Computed values

DFT (PBE) run on monoclinic LaY2LuO6 (#8) finished: ΔHf = -3.51 eV per atom
DFT (PBE) run on rhombohedral MgZn4SSe4 (#160) finished: ΔHf = -0.82 eV per atom
PET-OMAD-S (machine-learned potential) run on Cd2Hg2Zn4P4BrCl3 (Fmm2) finished: ΔHf = -0.41 eV per atom
PET-MAD-S 1.6 (machine-learned potential) run on orthorhombic ordered Ga0.8Al0.2P (#44) finished: ΔHf = -0.56 eV per atom
rVV10 run on YBr (P-3m1), sheet, 1 layer finished: ΔHf = -1.32 eV per atom
DFT (PBE) run on orthorhombic Pb4Sn2S4TeSe (#38) finished: ΔHf = -0.45 eV per atom
MACE-MPA-0 (machine-learned potential) run on tetragonal TiRhCoAl (#99) finished: ΔHf = -0.76 eV per atom
PET-OMat-S (machine-learned potential) run on rhombohedral Pb4Sn4S4Te3Se (#160) finished: ΔHf = -0.42 eV per atom
DFT (PBE) run on trigonal TaNbC (#156) (remark: doubtful: it includes the strain energy of another functional's geometry) finished: ΔHf = -0.62 eV per atom
PW91 run on fluorite-type CoSi2 (Fm-3m) (remark: doubtful: it includes the strain energy of another functional's geometry) finished: ΔHf = -0.45 eV per atom; vs observed: formation enthalpy -24.6 kcal/mol (298 K)
DFT (PBE) run on monoclinic ZrHf5C2N4 (#12) finished: ΔHf = -1.55 eV per atom
DFT (LDA) run on orthorhombic Fe3NiB2 (#42) finished: ΔHf = -0.37 eV per atom
MACE-MPA-0 (machine-learned potential) run on ordered GaTe0.5Se0.5, isolated sheet finished: ΔHf = -0.47 eV per atom
PET-OMat-S (machine-learned potential) run on hexagonal PbS (#186) finished: ΔHf = -0.50 eV per atom; vs observed: PbS (Fm-3m): formation enthalpy -100 kJ/mol (298 K)
PBE+D3(BJ) run on CuPt-type In0.5Ga0.5As (remark: doubtful: it includes the strain energy of another functional's geometry) finished: ΔHf = -0.21 eV per atom
PET-MAD-S 1.6 (machine-learned potential) run on monoclinic PbSi3C2Ge2 (#6) (remark: doubtful: it relaxed to a cell whose proportions differ from the given one's by over 8%) finished: ΔHf = 0.39 eV per atom
DFT (PBE) run on monoclinic Pt5PdSi3 (#5) finished: ΔHf = -0.71 eV per atom
SevenNet-l3i5 (machine-learned potential) run on Rh2Sn (Pnma) finished: ΔHf = -0.39 eV per atom
DFT (r2SCAN) run on monoclinic HfWO4 (#4) (remark: doubtful: it includes the strain energy of another functional's geometry) finished: ΔHf = -2.78 eV per atom
DFT (PBEsol) run on orthorhombic Pb4HfZrSn2O12 (#38) finished: ΔHf = -2.05 eV per atom
DFT (r2SCAN) run on HfTiGe2Te8, isolated sheet finished: ΔHf = -0.46 eV per atom
DFT (PBE) run on cubic ordered Rb2Se0.75S0.25 (#221) finished: ΔHf = -1.05 eV per atom
DFT (PBEsol) run on orthorhombic PdSeS (#29) finished: ΔHf = -0.30 eV per atom
DFT (PBE) run on In5GaSbPAs4 (Pm) finished: ΔHf = -0.20 eV per atom